{"formula": "EuPt₄Ge₁₂", "sg": "Im3̄, cubic", "xc": "r²SCAN", "mean Bader basin volume (Eu) [Å³]": 20.0, "mean Bader basin volume (Pt) [Å³]": 22.2, "mean Bader basin volume (Ge) [Å³]": 18.0}